Calculated properties

## β-Ga₂O₃, substitutional vanadium impurity at the gallium site, direction-averaged, octahedral Ga position, defect charge +2, N_defect = 1 x 10^20 cm^-3, carrier scattering of phonons omitted
HSE06 (partly with r2SCAN force constants) + T-matrix and Boltzmann transport results
remark: the same calculation in r2SCAN missed its lab check on dopants that give free carriers; the defect's scattering is probably a little low; the change in the bonds probably reaches beyond the atoms calculated
lattice thermal conductivity at 300 K (free paths limited by boundaries to 20 nm): 4.83 W/(m K)
lattice thermal conductivity at 300 K (free paths limited by boundaries to 100 nm): 7.22 W/(m K)
lattice thermal conductivity at 300 K (free paths limited by boundaries to 1000 nm): 10.5 W/(m K)

## bixbyite In2O3 (Ia-3), Cd on In's site, C2-symmetric In site, charge -1, no free-carrier scattering
PBEsol (partly with r2SCAN force constants) + T-matrix and Boltzmann transport results
remark: the same calculation in r2SCAN missed its lab check on dopants that give free carriers; the defect's scattering is probably a little low
lattice thermal conductivity at 300 K (1e17 defects/cm³): 12.8 W/(m K)
lattice thermal conductivity at 300 K (1e18 defects/cm³): 12.8 W/(m K)
lattice thermal conductivity at 300 K (1e19 defects/cm³): 12.7 W/(m K)
lattice thermal conductivity at 300 K (1e20 defects/cm³): 12.3 W/(m K)
lattice thermal conductivity at 300 K (1e21 defects/cm³): 10.1 W/(m K)

## wurtzite AlN (P63mc), C on N's site, charge +5, C relaxed off the site, like an interstitial beside a vacancy, no free-carrier scattering, averaged over directions
HSE06 (partly with r2SCAN force constants) + T-matrix and Boltzmann transport results
remark: the same calculation in r2SCAN missed its lab check on dopants that give free carriers; the defect's scattering is probably a little low; the force constants are rough
lattice thermal conductivity at 300 K (1e17 defects/cm³): 338 W/(m K)
lattice thermal conductivity at 300 K (1e18 defects/cm³): 322 W/(m K)
lattice thermal conductivity at 300 K (1e19 defects/cm³): 234 W/(m K)
lattice thermal conductivity at 300 K (1e20 defects/cm³): 96.0 W/(m K)

## beta-SiC, Coᵢ defect, defect charge +1, spin moment 2 μB, concentration 1·10²⁰ cm⁻³, neglecting scattering by free electrons and holes
HSE06 (partly with r2SCAN force constants) + T-matrix and Boltzmann transport results
remark: the same calculation in r2SCAN missed its lab check on dopants that give free carriers; the defect's scattering is probably a little low; leaves out scattering by the defect's spin or reorientation; may not be converged in the phonon mesh; from a small supercell, whose images affect the defect strongly
lattice thermal conductivity at 300 K (with only the defect's force-constant change, as if it had no mass): 303 W/(m K)

## ZnInGaO₄ (R3m, no. 160), Ag_Ga defect, direction-averaged, ordered cell, neutral charge state, n_def = 1×10^20 cm^-3
r2SCAN + T-matrix and Boltzmann transport results
remark: this method missed its lab check; the real, disordered material conducts heat much less well
lattice thermal conductivity at 300 K (with only the defect's mass change): 23.4 W/(m K)
lattice thermal conductivity at 300 K (with only the defect's force-constant change): 20.2 W/(m K)

## rutile SnO₂, Al_Sn defect, neutral defect, S = 1/2, concentration 1 × 10²⁰ cm⁻³, directionally averaged
r2SCAN + T-matrix and Boltzmann transport results
remark: this method missed its lab check; leaves out scattering by the defect's spin or reorientation; sensitive to a small gap between the defect's levels
lattice thermal conductivity at 300 K (free paths limited by boundaries to 20 nm): 9.56 W/(m K)
lattice thermal conductivity at 300 K (free paths limited by boundaries to 100 nm): 16.4 W/(m K)
lattice thermal conductivity at 300 K (free paths limited by boundaries to 1000 nm): 24.8 W/(m K)

## zinc-blende GeSi (F-43m, no. 216), Au_Ge defect, ordered approximant, net defect charge +1 e, e-ph scattering omitted
HSE06 (partly with r2SCAN force constants) + T-matrix and Boltzmann transport results
remark: the same calculation in r2SCAN missed its lab check on dopants that give free carriers; rough, as it's largely extrapolated to long waves; rough, as its electronic state depends on the k-points; the real, disordered material conducts heat much less well; rough, as an atom is too loosely held to be harmonic; the force constants are rough
lattice thermal conductivity at 300 K (1e21 defects/cm³): 2.88 W/(m K)